DFT results

rigid-ion Morse (force field) gives Sn2SiGeO8 in No. 47 (remark: doubtful: the cell and its end members may not have kept one structure) a ΔH_mix relative to SnGeO4 (Pmmm) and SnSiO4 (Pmmm) of -2.712 meV per atom.